Relaxed structures from a DFT study of these cases:
- MoF6 adsorbed on bare CoSi2(111), ending in a Si-Co-Si trilayer
- the reaction MoF6 → MoF5* + F* on bare CoSi2(111), ending in a Si-Co-Si trilayer

They can include metastable forms and reference structures, such as a clean host or a free molecule. Learned potentials proposed many of the starting structures, and made any amorphous part.

A slab (Co27F6MoSi54), relaxed in r2SCAN+rVV10 with the first 27 atoms held:
88
Lattice="11.2586 0 0 -5.6293 9.7502 0 0 0 25" pbc="T T F"
Si 0 0 6
Si 3.753 0 6
Si 7.506 0 6
Si -1.876 3.25 6
Si 1.876 3.25 6
Si 5.629 3.25 6
Si -3.753 6.5 6
Si 0 6.5 6
Si 3.753 6.5 6
Co 0 2.167 6.766
Co 3.753 2.167 6.766
Co 7.506 2.167 6.766
Co -1.876 5.417 6.766
Co 1.876 5.417 6.766
Co 5.629 5.417 6.766
Co -3.753 8.667 6.766
Co 0 8.667 6.766
Co 3.753 8.667 6.766
Si 1.876 1.083 7.532
Si 5.629 1.083 7.532
Si 9.382 1.083 7.532
Si 0 4.333 7.532
Si 3.753 4.333 7.532
Si 7.506 4.333 7.532
Si -1.876 7.584 7.532
Si 1.876 7.584 7.532
Si 5.629 7.584 7.532
Si 3.8 2.135 9.031
Si -0.005 2.17 9.012
Si 1.867 5.388 9.006
Si 5.631 5.413 8.997
Si -3.701 8.645 9.029
Si 3.77 8.691 9.007
Si 7.476 2.206 9.065
Si -1.933 5.42 9.062
Si -0.028 8.687 9.058
Co 1.896 1.078 9.761
Co 3.761 4.309 9.765
Co 5.652 7.587 9.763
Co 9.423 1.109 9.934
Co -0.007 4.285 9.927
Co 7.44 4.368 9.891
Co 1.932 7.556 9.864
Co 5.633 1.075 10.042
Co -1.872 7.584 10.03
Si 1.922 3.217 10.401
Si 0.033 6.478 10.375
Si 3.816 6.462 10.362
Si -5.569 9.725 10.384
Si 1.914 9.735 10.41
Si 9.286 3.301 10.61
Si 3.654 0.057 10.687
Si 5.548 3.312 10.678
Si 7.411 6.533 10.669
Si 1.567 1.273 12.026
Si 3.438 4.519 12.03
Si 5.3 7.766 12.028
Si 1.401 7.847 12.124
Si 8.911 1.357 12.193
Si 7.126 4.549 12.194
Si -0.477 4.59 12.191
Si 5.127 1.379 12.32
Si -2.394 7.875 12.307
Co 7.008 0.278 12.547
Co 10.817 0.26 12.547
Co -0.517 6.776 12.48
Co 3.296 6.757 12.503
Co 1.437 3.519 12.585
Co 8.99 3.469 12.939
Co 3.305 0.257 13.015
Co 5.217 3.521 13.006
Co 7.056 6.723 12.995
Si -0.34 2.361 13.333
Si 1.437 5.698 13.321
Si 3.325 8.897 13.311
Si 5.09 5.725 13.501
Si -4.282 8.95 13.54
Si -0.397 8.867 13.5
Si 7.102 2.375 13.586
Si 3.251 2.479 13.557
Si -2.27 5.657 13.561
F 1.319 5.967 15.006
F 3.308 8.858 15.006
F -0.016 8.456 15.126
Mo 1.761 7.775 16.175
F 3.184 6.753 16.621
F 1.61 9.436 16.883
F 0.481 6.973 17.275

A slab (Co27F6MoSi54), relaxed in r2SCAN+rVV10 with the first 27 atoms held:
88
Lattice="11.2586 0 0 -5.6293 9.7502 0 0 0 25" pbc="T T F"
Si 0 0 6
Si 3.753 0 6
Si 7.506 0 6
Si -1.876 3.25 6
Si 1.876 3.25 6
Si 5.629 3.25 6
Si -3.753 6.5 6
Si 0 6.5 6
Si 3.753 6.5 6
Co 0 2.167 6.766
Co 3.753 2.167 6.766
Co 7.506 2.167 6.766
Co -1.876 5.417 6.766
Co 1.876 5.417 6.766
Co 5.629 5.417 6.766
Co -3.753 8.667 6.766
Co 0 8.667 6.766
Co 3.753 8.667 6.766
Si 1.876 1.083 7.532
Si 5.629 1.083 7.532
Si 9.382 1.083 7.532
Si 0 4.333 7.532
Si 3.753 4.333 7.532
Si 7.506 4.333 7.532
Si -1.876 7.584 7.532
Si 1.876 7.584 7.532
Si 5.629 7.584 7.532
Si 0.007 2.189 9.041
Si 3.756 2.165 9.035
Si 7.509 2.16 9.033
Si -1.87 5.421 9.045
Si 1.877 5.42 9.046
Si 5.629 5.433 9.035
Si -3.722 8.655 9.04
Si 0.004 8.673 9.039
Si 3.729 8.65 9.04
Co 1.874 1.076 9.815
Co 5.635 1.091 9.83
Co 9.398 1.072 9.812
Co 3.763 4.337 9.831
Co 7.5 4.335 9.824
Co 5.634 7.604 9.815
Co 0.002 4.368 9.944
Co -1.83 7.562 9.902
Co 1.839 7.561 9.894
Si 3.761 0.011 10.542
Si 7.511 0.007 10.547
Si 1.905 3.239 10.514
Si 9.356 3.234 10.493
Si 3.767 6.505 10.546
Si 7.498 6.5 10.529
Si 0.008 0.005 10.615
Si 5.634 3.258 10.61
Si 0.01 6.512 10.792
Si 1.878 1.085 12.098
Si 5.647 1.137 12.111
Si 9.416 1.082 12.095
Si 3.786 4.354 12.127
Si 7.505 4.352 12.12
Si 5.644 7.625 12.096
Si -1.81 7.583 12.23
Si 1.852 7.584 12.217
Si 0.027 4.457 12.293
Co -1.834 3.275 12.729
Co 3.766 0.018 12.8
Co 7.529 0.022 12.804
Co 1.875 3.27 12.757
Co -3.732 6.538 12.781
Co 3.767 6.54 12.801
Co 0.015 0.016 12.943
Co 5.649 3.282 12.925
Co 0.02 6.546 13.417
Si 0.015 2.173 13.463
Si 3.748 2.178 13.464
Si 7.551 2.182 13.458
Si 5.646 5.475 13.485
Si -3.737 8.689 13.503
Si 3.765 8.689 13.515
Si -1.979 5.379 13.626
Si 2.018 5.385 13.646
Si 0.02 8.845 13.584
F -2.321 5.049 15.172
F 2.344 5.039 15.192
F 0.013 9.012 15.261
Mo 0.007 6.806 15.647
F -1.657 7.412 16.123
F 1.667 7.402 16.145
F 0.007 5.152 16.419

A slab (Co27F6MoSi54), relaxed in r2SCAN+rVV10 with the first 27 atoms held:
88
Lattice="11.2586 0 0 -5.6293 9.7502 0 0 0 25" pbc="T T F"
Si 0 0 6
Si 3.753 0 6
Si 7.506 0 6
Si -1.876 3.25 6
Si 1.876 3.25 6
Si 5.629 3.25 6
Si -3.753 6.5 6
Si 0 6.5 6
Si 3.753 6.5 6
Co 0 2.167 6.766
Co 3.753 2.167 6.766
Co 7.506 2.167 6.766
Co -1.876 5.417 6.766
Co 1.876 5.417 6.766
Co 5.629 5.417 6.766
Co -3.753 8.667 6.766
Co 0 8.667 6.766
Co 3.753 8.667 6.766
Si 1.876 1.083 7.532
Si 5.629 1.083 7.532
Si 9.382 1.083 7.532
Si 0 4.333 7.532
Si 3.753 4.333 7.532
Si 7.506 4.333 7.532
Si -1.876 7.584 7.532
Si 1.876 7.584 7.532
Si 5.629 7.584 7.532
Si -0.022 2.152 9.041
Si 3.778 2.153 9.041
Si 7.509 2.167 9.042
Si -1.868 5.412 9.036
Si 1.879 5.442 9.041
Si 5.626 5.413 9.037
Si -3.752 8.673 9.037
Si 0.002 8.665 9.043
Si 3.755 8.666 9.042
Co 1.879 1.096 9.817
Co 0.015 4.324 9.817
Co 3.744 4.325 9.817
Co 7.51 4.339 9.831
Co -1.879 7.578 9.831
Co 5.637 7.58 9.834
Co 5.672 1.059 9.897
Co 9.348 1.06 9.898
Co 1.88 7.623 9.903
Si -1.872 3.257 10.539
Si 5.633 3.259 10.53
Si -0.007 6.492 10.532
Si 3.766 6.492 10.531
Si -5.617 9.745 10.537
Si -1.883 9.744 10.53
Si 1.879 3.249 10.616
Si -3.752 6.501 10.615
Si 1.884 9.748 10.782
Si 1.884 1.106 12.099
Si 0.025 4.319 12.1
Si 3.74 4.317 12.099
Si 7.514 4.364 12.12
Si -1.893 7.569 12.124
Si 5.643 7.58 12.131
Si 5.682 1.056 12.22
Si 9.343 1.053 12.223
Si 1.888 7.646 12.234
Co 0.004 0.018 12.788
Co 3.763 0.009 12.782
Co -1.866 3.243 12.793
Co 5.632 3.242 12.783
Co 0.018 6.499 12.783
Co 3.742 6.492 12.779
Co 1.883 3.248 12.941
Co -3.752 6.505 12.931
Co 7.512 0.004 13.38
Si 0.005 2.173 13.504
Si 3.759 2.167 13.492
Si -1.848 5.404 13.484
Si 1.877 5.41 13.494
Si 5.611 5.397 13.472
Si -3.744 8.7 13.479
Si 7.514 2.296 13.574
Si -0.102 8.603 13.584
Si 3.867 8.607 13.643
F 7.503 2.461 15.227
F 4.287 8.325 15.175
F -0.28 8.483 15.213
Mo 7.342 0.161 15.627
F 5.775 0.989 16.11
F 8.944 0.764 16.274
F 1.93 8.246 16.351

A slab (Co27F6MoSi54), relaxed in r2SCAN+rVV10 with the first 27 atoms held:
88
Lattice="11.2586 0 0 -5.6293 9.7502 0 0 0 25" pbc="T T F"
Si 0 0 6
Si 3.753 0 6
Si 7.506 0 6
Si -1.876 3.25 6
Si 1.876 3.25 6
Si 5.629 3.25 6
Si -3.753 6.5 6
Si 0 6.5 6
Si 3.753 6.5 6
Co 0 2.167 6.766
Co 3.753 2.167 6.766
Co 7.506 2.167 6.766
Co -1.876 5.417 6.766
Co 1.876 5.417 6.766
Co 5.629 5.417 6.766
Co -3.753 8.667 6.766
Co 0 8.667 6.766
Co 3.753 8.667 6.766
Si 1.876 1.083 7.532
Si 5.629 1.083 7.532
Si 9.382 1.083 7.532
Si 0 4.333 7.532
Si 3.753 4.333 7.532
Si 7.506 4.333 7.532
Si -1.876 7.584 7.532
Si 1.876 7.584 7.532
Si 5.629 7.584 7.532
Si 0.003 2.196 9.039
Si 3.736 2.159 9.035
Si 7.514 2.168 9.032
Si -1.88 5.409 9.039
Si 1.873 5.416 9.047
Si 5.632 5.412 9.035
Si -3.728 8.644 9.04
Si 3.739 8.648 9.041
Si -0.001 8.657 9.045
Co 1.86 1.068 9.814
Co 5.624 1.089 9.821
Co 9.402 1.075 9.81
Co 3.754 4.322 9.832
Co 7.503 4.323 9.831
Co 5.635 7.585 9.816
Co 0 4.375 9.892
Co -1.834 7.553 9.905
Co 1.848 7.567 9.953
Si 3.748 0.008 10.523
Si 7.507 0.037 10.481
Si 1.878 3.233 10.55
Si 3.778 6.478 10.517
Si 7.501 6.485 10.544
Si 5.624 3.24 10.61
Si 9.38 3.24 10.55
Si 5.629 9.737 10.615
Si -0.005 6.48 10.792
Si 1.846 1.042 12.096
Si 9.401 1.046 12.093
Si 5.611 1.066 12.116
Si 3.75 4.286 12.129
Si 7.469 4.282 12.111
Si 5.629 7.571 12.098
Si -0.014 4.343 12.215
Si -1.843 7.514 12.234
Si 1.781 7.479 12.303
Co 1.876 9.685 12.714
Co 1.849 3.208 12.805
Co 9.373 3.208 12.809
Co 3.735 6.481 12.761
Co 7.497 6.469 12.802
Co -1.899 9.702 12.774
Co 5.612 3.206 12.924
Co 5.622 9.72 12.943
Co -0.031 6.446 13.419
Si -0.013 2.136 13.518
Si 3.71 2.112 13.483
Si 7.514 2.104 13.454
Si 5.618 5.404 13.466
Si -3.765 8.634 13.5
Si 3.755 8.643 13.46
Si -2.021 5.298 13.588
Si -0.019 8.763 13.621
Si 1.973 5.297 13.653
F 2.438 5.199 15.198
F 0.097 9.226 15.166
F -2.166 5.223 15.266
Mo -0.266 6.334 15.645
F 0.051 4.598 16.14
F -1.62 7.48 16.112
F 1.169 7.168 16.408

A slab (Co27F6MoSi54), relaxed in r2SCAN+rVV10 with the first 27 atoms held:
88
Lattice="11.2586 0 0 -5.6293 9.7502 0 0 0 25" pbc="T T F"
Si 0 0 6
Si 3.753 0 6
Si 7.506 0 6
Si -1.876 3.25 6
Si 1.876 3.25 6
Si 5.629 3.25 6
Si -3.753 6.5 6
Si 0 6.5 6
Si 3.753 6.5 6
Co 0 2.167 6.766
Co 3.753 2.167 6.766
Co 7.506 2.167 6.766
Co -1.876 5.417 6.766
Co 1.876 5.417 6.766
Co 5.629 5.417 6.766
Co -3.753 8.667 6.766
Co 0 8.667 6.766
Co 3.753 8.667 6.766
Si 1.876 1.083 7.532
Si 5.629 1.083 7.532
Si 9.382 1.083 7.532
Si 0 4.333 7.532
Si 3.753 4.333 7.532
Si 7.506 4.333 7.532
Si -1.876 7.584 7.532
Si 1.876 7.584 7.532
Si 5.629 7.584 7.532
Si 0.001 2.169 9.033
Si 3.757 2.184 9.04
Si 7.51 2.169 9.033
Si -1.873 5.392 9.049
Si 1.885 5.401 9.041
Si 5.628 5.4 9.04
Si -3.76 8.668 9.048
Si 0.014 8.668 9.049
Si 3.756 8.673 9.043
Co 1.878 1.093 9.84
Co 5.636 1.092 9.841
Co 9.386 1.096 9.821
Co 0.01 4.315 9.84
Co 7.506 4.315 9.841
Co 3.758 4.334 9.855
Co -1.872 7.579 9.862
Co 1.89 7.575 9.852
Co 5.624 7.576 9.851
Si 3.757 0.012 10.517
Si 7.5 6.483 10.55
Si 0 0.003 10.554
Si 7.514 0.003 10.557
Si -1.871 3.248 10.633
Si 1.888 3.253 10.641
Si 5.629 3.252 10.642
Si 0.014 6.483 10.55
Si 3.758 6.485 10.648
Si 1.867 1.094 12.142
Si 5.657 1.093 12.144
Si 9.391 1.105 12.102
Si 0.018 4.294 12.125
Si 3.762 4.329 12.141
Si 7.505 4.293 12.125
Si -1.867 7.555 12.202
Si 1.91 7.565 12.161
Si 5.615 7.565 12.16
Co 7.531 0.002 12.822
Co 11.249 0.002 12.818
Co 0.019 6.478 12.818
Co 7.503 6.477 12.817
Co -1.869 9.739 12.772
Co -1.869 3.235 12.943
Co 1.883 3.234 12.953
Co 5.638 3.234 12.954
Co 3.762 6.486 12.968
Si 3.758 2.161 13.51
Si -1.87 5.392 13.48
Si -3.764 8.671 13.492
Si 0.024 8.671 13.494
Si 3.759 8.68 13.533
Si -0.001 2.149 13.576
Si 7.519 2.15 13.578
Si 1.874 5.398 13.569
Si 5.644 5.397 13.571
F -3.727 8.749 15.181
F -0.017 8.748 15.183
F -1.875 7.015 15.917
F 3.753 0.834 16.175
Mo -1.873 8.775 16.419
F -3.234 8.675 17.658
F -0.512 8.676 17.659

A slab (Co27F6MoSi54, net moment 2.1 μB), relaxed in r2SCAN+rVV10 with the first 27 atoms held:
88
Lattice="11.2586 0 0 -5.6293 9.7502 0 0 0 25" pbc="T T F"
Si 0 0 6
Si 3.753 0 6
Si 7.506 0 6
Si -1.876 3.25 6
Si 1.876 3.25 6
Si 5.629 3.25 6
Si -3.753 6.5 6
Si 0 6.5 6
Si 3.753 6.5 6
Co 0 2.167 6.766
Co 3.753 2.167 6.766
Co 7.506 2.167 6.766
Co -1.876 5.417 6.766
Co 1.876 5.417 6.766
Co 5.629 5.417 6.766
Co -3.753 8.667 6.766
Co 0 8.667 6.766
Co 3.753 8.667 6.766
Si 1.876 1.083 7.532
Si 5.629 1.083 7.532
Si 9.382 1.083 7.532
Si 0 4.333 7.532
Si 3.753 4.333 7.532
Si 7.506 4.333 7.532
Si -1.876 7.584 7.532
Si 1.876 7.584 7.532
Si 5.629 7.584 7.532
Si 3.799 2.133 9.03
Si -0.006 2.17 9.012
Si 1.865 5.389 9.007
Si 5.633 5.414 8.998
Si -3.701 8.643 9.03
Si 3.771 8.69 9.007
Si 7.475 2.21 9.063
Si -1.929 5.421 9.063
Si -0.029 8.684 9.059
Co 1.894 1.073 9.761
Co 3.761 4.31 9.763
Co 5.653 7.587 9.763
Co 9.422 1.111 9.93
Co -0.004 4.285 9.93
Co 7.442 4.37 9.892
Co 1.93 7.553 9.865
Co 5.632 1.078 10.037
Co -1.87 7.584 10.037
Si 1.925 3.214 10.391
Si 0.033 6.477 10.393
Si 3.816 6.464 10.358
Si -5.573 9.726 10.39
Si 1.913 9.734 10.395
Si 9.288 3.304 10.609
Si 3.654 0.057 10.686
Si 5.551 3.314 10.673
Si 7.411 6.535 10.673
Si 1.56 1.266 12.025
Si 3.431 4.524 12.029
Si 5.303 7.766 12.029
Si 1.404 7.856 12.125
Si 8.914 1.362 12.191
Si -0.476 4.598 12.191
Si 7.126 4.552 12.194
Si 5.121 1.383 12.316
Si -2.391 7.874 12.315
Co 7.006 0.295 12.515
Co -0.507 6.784 12.511
Co 3.296 6.763 12.496
Co 10.811 0.254 12.561
Co 1.433 3.511 12.563
Co 8.992 3.475 12.937
Co 3.303 0.259 13.013
Co 5.213 3.528 13
Co 7.057 6.721 12.999
Si -0.341 2.363 13.332
Si 1.449 5.683 13.318
Si 3.31 8.903 13.318
Si 3.245 2.483 13.548
Si 5.082 5.732 13.503
Si -4.281 8.949 13.547
Si -0.387 8.889 13.505
Si 7.1 2.38 13.573
Si -2.264 5.661 13.572
F 1.415 5.848 14.999
F 3.164 8.851 14.999
F 0.07 8.614 15.125
Mo 1.714 7.682 16.251
F 3.28 6.778 16.628
F 0.368 6.921 17.266
F 1.71 9.227 17.264

A slab (Co27F6MoSi54), relaxed in r2SCAN+rVV10 with the first 27 atoms held:
88
Lattice="11.2586 0 0 -5.6293 9.7502 0 0 0 25" pbc="T T F"
Si 0 0 6
Si 3.753 0 6
Si 7.506 0 6
Si -1.876 3.25 6
Si 1.876 3.25 6
Si 5.629 3.25 6
Si -3.753 6.5 6
Si 0 6.5 6
Si 3.753 6.5 6
Co 0 2.167 6.766
Co 3.753 2.167 6.766
Co 7.506 2.167 6.766
Co -1.876 5.417 6.766
Co 1.876 5.417 6.766
Co 5.629 5.417 6.766
Co -3.753 8.667 6.766
Co 0 8.667 6.766
Co 3.753 8.667 6.766
Si 1.876 1.083 7.532
Si 5.629 1.083 7.532
Si 9.382 1.083 7.532
Si 0 4.333 7.532
Si 3.753 4.333 7.532
Si 7.506 4.333 7.532
Si -1.876 7.584 7.532
Si 1.876 7.584 7.532
Si 5.629 7.584 7.532
Si 0.01 2.169 9.035
Si 3.756 2.18 9.041
Si 7.501 2.169 9.034
Si -1.873 5.397 9.048
Si 1.886 5.403 9.04
Si 5.627 5.402 9.04
Si 3.756 8.673 9.042
Si -3.753 8.67 9.05
Si 0.007 8.67 9.051
Co 1.886 1.09 9.847
Co 5.628 1.089 9.847
Co 9.386 1.099 9.82
Co 0.011 4.317 9.838
Co 7.504 4.317 9.839
Co 1.889 7.578 9.848
Co 5.625 7.578 9.847
Co 3.758 4.334 9.853
Co -1.872 7.58 9.861
Si 0.003 0.004 10.544
Si 7.512 0.004 10.547
Si 3.758 0.006 10.575
Si -1.871 3.254 10.626
Si 1.889 3.252 10.639
Si 5.628 3.251 10.64
Si 0.014 6.486 10.551
Si 3.758 6.486 10.64
Si 7.5 6.487 10.551
Si 1.879 1.09 12.148
Si 5.644 1.09 12.148
Si 9.39 1.115 12.099
Si 0.019 4.301 12.123
Si 3.762 4.333 12.139
Si 7.504 4.3 12.122
Si -1.867 7.565 12.188
Si 1.91 7.568 12.156
Si 5.614 7.568 12.154
Co 7.533 0.009 12.808
Co 11.246 0.009 12.804
Co 0.019 6.485 12.82
Co 7.503 6.485 12.82
Co -1.869 3.245 12.935
Co 1.883 3.237 12.95
Co -1.869 9.734 12.855
Co 5.637 3.237 12.951
Co 3.761 6.489 12.959
Si 3.758 2.178 13.522
Si -1.871 5.401 13.48
Si -3.78 8.669 13.496
Si 0.038 8.669 13.498
Si 3.759 8.682 13.519
Si -0.004 2.157 13.562
Si 7.521 2.157 13.564
Si 1.874 5.402 13.571
Si 5.644 5.402 13.572
F -3.786 8.783 15.179
F 0.042 8.782 15.181
F -1.873 7.1 15.842
F 3.756 0.941 16.158
Mo -1.873 8.868 16.33
F -3.221 8.766 17.578
F -0.525 8.764 17.58

A slab (Co27F6MoSi54), relaxed in r2SCAN+rVV10 with the first 27 atoms held:
88
Lattice="11.2586 0 0 -5.6293 9.7502 0 0 0 25" pbc="T T F"
Si 0 0 6
Si 3.753 0 6
Si 7.506 0 6
Si -1.876 3.25 6
Si 1.876 3.25 6
Si 5.629 3.25 6
Si -3.753 6.5 6
Si 0 6.5 6
Si 3.753 6.5 6
Co 0 2.167 6.766
Co 3.753 2.167 6.766
Co 7.506 2.167 6.766
Co -1.876 5.417 6.766
Co 1.876 5.417 6.766
Co 5.629 5.417 6.766
Co -3.753 8.667 6.766
Co 0 8.667 6.766
Co 3.753 8.667 6.766
Si 1.876 1.083 7.532
Si 5.629 1.083 7.532
Si 9.382 1.083 7.532
Si 0 4.333 7.532
Si 3.753 4.333 7.532
Si 7.506 4.333 7.532
Si -1.876 7.584 7.532
Si 1.876 7.584 7.532
Si 5.629 7.584 7.532
Si 0.009 2.161 9.037
Si 3.757 2.192 9.041
Si 7.502 2.163 9.037
Si -1.875 5.421 9.036
Si 1.877 5.415 9.043
Si 5.634 5.414 9.042
Si -3.773 8.648 9.041
Si 0.024 8.65 9.041
Si 3.755 8.664 9.043
Co 1.893 1.071 9.816
Co 5.621 1.073 9.816
Co 9.387 1.088 9.831
Co -0.003 4.327 9.831
Co 7.515 4.328 9.833
Co -1.873 7.592 9.817
Co 3.757 4.375 9.895
Co 1.916 7.56 9.905
Co 5.596 7.559 9.9
Si 0.005 0.008 10.528
Si 7.51 0.012 10.523
Si 1.873 3.241 10.53
Si 5.64 3.241 10.538
Si -3.74 6.493 10.541
Si -0.007 6.49 10.535
Si -1.872 3.243 10.615
Si -1.871 9.743 10.615
Si 3.759 6.497 10.78
Si 1.91 1.061 12.1
Si 5.615 1.065 12.099
Si 9.393 1.08 12.128
Si -0.016 4.308 12.123
Si 7.54 4.309 12.125
Si -1.868 7.591 12.1
Si 3.764 4.373 12.216
Si 1.941 7.542 12.236
Si 5.589 7.542 12.228
Co 1.894 3.237 12.782
Co 5.629 3.238 12.793
Co -3.748 6.497 12.796
Co 0.015 6.497 12.788
Co -5.605 9.727 12.776
Co 1.871 9.727 12.77
Co 9.392 3.23 12.931
Co -1.868 9.741 12.94
Co 3.763 6.486 13.379
Si 0.038 2.144 13.474
Si 7.484 2.144 13.474
Si 3.761 2.158 13.496
Si -1.868 5.433 13.488
Si -3.738 8.654 13.499
Si 0 8.656 13.492
Si 1.777 5.341 13.578
Si 5.749 5.343 13.587
Si 3.763 8.78 13.636
F 1.617 5.254 15.22
F 5.904 5.261 15.23
F 3.751 9.29 15.167
Mo 3.76 6.267 15.629
F 3.761 4.498 16.126
F 2.429 7.321 16.309
F 5.083 7.327 16.316
